First-principles data

Compound	Method	Remark	E_seg relative to the most stable bulk W site (negative = bound) [eV]
carbon diffusing along a symmetric Σ3 (111)[11̄0] tilt grain boundary in BCC tungsten	DFT (r2SCAN)	this method missed its lab check	-3.19